Formula  Theory  W_sep [J m-2]  d_min (film–substrate) [Å]  Interfacial dipole energy [eV]
film of RuP2(101) on CaCl2(010)  r2SCAN+rVV10  0.48  2.52  -0.68